Calculated properties

Calculations on Rb2C2O4 in P21/c with r²SCAN yield an average partial charge on rubidium by Bader partitioning of 0.89 e, an average partial charge on carbon by Bader partitioning of 1.71 e and an average partial charge on oxygen by Bader partitioning of -1.30 e.
With r²SCAN, we obtain for Sr2Mg3Pd4 in #64 an average partial charge on strontium by Bader partitioning of 1.29 e, an average partial charge on magnesium by Bader partitioning of 1.43 e and an average partial charge on palladium by Bader partitioning of -1.72 e.
With r²SCAN+rVV10, we obtain for TlBaVS4 in #11 an average partial charge on thallium by Bader partitioning of 0.69 e, an average partial charge on barium by Bader partitioning of 1.49 e, an average partial charge on vanadium by Bader partitioning of 1.58 e and an average partial charge on sulfur by Bader partitioning of -0.94 e.
Calculations on Ba2Sn in #225 with r²SCAN yield an average partial charge on barium by Bader partitioning of 1.17 e and an average partial charge on tin by Bader partitioning of -2.33 e.
Calculations on NdRh2Si2 in #139 with r²SCAN yield an average partial charge on neodymium by Bader partitioning of 1.60 e, an average partial charge on rhodium by Bader partitioning of -0.99 e and an average partial charge on silicon by Bader partitioning of 0.19 e.
With r²SCAN, we obtain for Ta3NiB7 in Cmcm an average partial charge on tantalum by Bader partitioning of 1.58 e, an average partial charge on nickel by Bader partitioning of 0.19 e and an average partial charge on boron by Bader partitioning of -0.70 e.
With r²SCAN, we obtain for tetragonal MnCuAs an average partial charge on manganese by Bader partitioning of 0.93 e, an average partial charge on copper by Bader partitioning of 0.12 e and an average partial charge on arsenic by Bader partitioning of -1.05 e.
Calculations on Cu2MoBr6 in #12 with r²SCAN+U+rVV10 yield an average partial charge on copper by Bader partitioning of 0.70 e, an average partial charge on molybdenum by Bader partitioning of 1.53 e and an average partial charge on bromine by Bader partitioning of -0.49 e.
With r²SCAN+U, we obtain for CuAtO3(OH) in #62 an average partial charge on copper by Bader partitioning of 1.27 e, an average partial charge on astatine by Bader partitioning of 2.74 e, an average partial charge on oxygen by Bader partitioning of -1.16 e and an average partial charge on hydrogen by Bader partitioning of 0.64 e.
Calculations on Sr3In2F12 in #127 with r²SCAN yield an average partial charge on strontium by Bader partitioning of 1.76 e, an average partial charge on indium by Bader partitioning of 2.19 e and an average partial charge on fluorine by Bader partitioning of -0.80 e.
Calculations on La2CoRuO8 in #2 with r²SCAN+U yield an average partial charge on lanthanum by Bader partitioning of 2.22 e, an average partial charge on cobalt by Bader partitioning of 1.44 e, an average partial charge on ruthenium by Bader partitioning of 2.32 e and an average partial charge on oxygen by Bader partitioning of -1.03 e.
With r²SCAN, we obtain for NiInHfS3 in P-1 an average partial charge on nickel by Bader partitioning of 0.44 e, an average partial charge on indium by Bader partitioning of 0.76 e, an average partial charge on hafnium by Bader partitioning of 2.15 e and an average partial charge on sulfur by Bader partitioning of -1.12 e.